Computed values

crystal & symmetry & system & functional & result \\
\hline
Pd4CuAu & P4/mmm & - & HSE06 & calculated band gap 0.00 eV \\
Sc6Mg2Co & Amm2 & - & r2SCAN & net magnetic moment 0.18 μB/atom \\
Tl2Sn3Te4 & C2/m & - & r2SCAN+rVV10 & mean Bader charge (Tl) 0.38 e; mean Bader charge (Sn) 0.67 e; mean Bader charge (Te) -0.69 e \\
PdPtAgSb & F-43m & - & r2SCAN & plasma frequency 6.04 eV; rms Fermi velocity 8.36 ×10⁵ m/s; resistivity times mean free path 11.3 ×10⁻¹⁶ Ω m² \\
TaMn2Ga5 & I4/mmm & - & r2SCAN & bulk modulus 114 GPa \\
Nb2RhGa3 & P63/mmc & - & r2SCAN & interband ε2 (3 eV) 16; interband ε2 (5 eV) 14 \\
CaSnGe2O6 & C2/c & Mössbauer signal from 119Sn nuclei & r2SCAN & isomer shift against CaSnO3 or SnO2 (Sn) 3.14 mm/s; quadrupole splitting (Sn) 2.10 mm/s; field gradient Vzz (Sn) -25.2 ×10²¹ V/m²; field gradient's asymmetry (Sn) 0.14 \\
KBiGeS3 & P21/m & - & r2SCAN+rVV10 & energy above hull 71 meV/atom; cohesive energy 3.48 eV/atom; density 4.23 g/cm³; formation energy with spin-orbit coupling -0.629 eV/atom \\